Computed values

The (101) surface of MnP-type PtGe [Pnma] was studied in r2SCAN, where its workfunction equals 5.02 eV.
Within r2SCAN, SrHfS2 (0001) [P63/mmc] is found to have a specific surface energy of 0.93 J/m^2.
CaAlON [P3m1] was studied in r2SCAN, where its r2SCAN electronic dielectric constant equals 4.06.
Within r2SCAN+U, CrRhF6 [R-3] is found to have a rigidity modulus of 42 GPa and a Young modulus of 101 GPa.
Within r2SCAN+rVV10, SbAsTe3 (100) [C2/m] is found to have a VBM depth below vacuum of 4.84 eV.
calcite-type GaBO3 (temperature: 300, mass of: Ga, mass: 27.0) was studied in Boltzmann equation in the hybrid HSE06, with Ga's mass set to 27, where its coherence fraction κC/κL at 300 K (HSE06 phonon BTE, one element's mass changed) equals 2.02 %, its four-phonon scattering fraction for heat-carrying phonons at 300 K (BTE, HSE06, one element's mass changed) equals 4.1 %, its κL-weighted median phonon MFP at 300 K (HSE06 BTE, one element's atomic mass modified) equals 25.5 nm, its lattice thermal conductivity along the a axis at 300 K from the Boltzmann transport equation using HSE06, with the mass of one element altered equals 25.77 W/(m·K), its κL along b at 300 K (BTE, HSE06, one element's mass modified) equals 25.77 W/(m·K) and its κ_lat,c (300 K, BTE, HSE06, mass substitution on one element) equals 26.21 W/(m·K).
Within r2SCAN, Hf3Ta4Mo4Re [R3m] is found to have a bulk elastic modulus of 207 GPa.
Within r2SCAN, the (110) surface of D022 TaNi3 [I4/mmm] (no spin) is found to have a specific surface energy of 2.95 J/m^2.